Computed values

- CaO2 in I41/amd: PET-MAD-S 1.6 (machine-learned potential) ΔE relative to Immm 825.1 meV per atom